Computed values

At the rev-vdW-DF2//r2SCAN+rVV10 level, the reaction C6H15OSi* + H2O → C6H16OSi + OH* at a full inhibitor layer of butyl(dimethylamino)dimethylsilane (bound by SiMe2(nBu)(NMe2) + H* → SiC6H15* + C2H7N; 2.5 per nm²) on amorphous HfO2 with 6.7 OH per nm² (1.19 nm² cell) (remark: r2SCAN+rVV10 missed its lab check on layers' densities and losses; one patch of a glass that a learned potential made; other bonds change too) shows a ΔEr for forming the adsorbed products from the non-interacting reactants of -0.43 eV, a reaction energy from the separated reactants to the separated products of 0.56 eV and a desorption energy of the gaseous by-product of 0.99 eV.
According to transition-state theory on rev-vdW-DF2//r2SCAN+rVV10, the reaction [C2H6N]* + Ru(acac)2(CO)2 → [C2H6N]Ru(acac)2(CO)* + CO (Ru(acac)2(CO)2 = bis(acetylacetonato)dicarbonylruthenium) at a full inhibitor layer of bis(dimethylamino)dimethylsilane (bound by SiMe2(NMe2)2 → SiC4H12N* + C2H6N*; 1.1 per nm²) on pristine (100) surface of TiN (1.78 nm² surface unit cell, gas-phase pressure of 10 Pa) (remark: not checked against measurements; a structure isn't fully relaxed; from a constrained structure, not a true saddle; the true top may be higher; with estimated vibrations) has a log10 of net reaction events per site per second at 150 °C, disregarding competing reactions of -24.4, a log10 of net reaction events per site per second at 250 °C, disregarding competing reactions of -20.8 and a log10 of net reaction events per site per second at 350 °C, disregarding competing reactions of -18.2.